hexagonal tungsten carbide in P-6m2, B trapped at a vacancy of C, B next to 6 W and 2 C
functional: DFT-r2SCAN
shortest boron-tungsten distance: 2.22 Å
shortest boron-carbon distance: 2.84 Å
distance from B to the nearest ideal C lattice site (vacant): 0.00 Å